compound	space group	method	result
tetragonal LiHg<sub>2</sub>InTe<sub>4</sub>	I-4	HSE06	theoretical smallest direct gap 1.15 eV
Li5Ni4GaTi2O12	C2	r2SCAN	theoretical energy gap 2.42 eV
rhombohedral CaPdCu<sub>3</sub>Bi	R3m	r2SCAN	density 8.94 g cm⁻³; decomposition energy (negative if stable) 136 meV per atom; crystal binding energy relative to isolated atoms 3.63 eV atom⁻¹; density of states at the Fermi energy 0.048 per eV per atom
Mg2SiTe4	I-4	HSE06	theoretical smallest direct gap 2.31 eV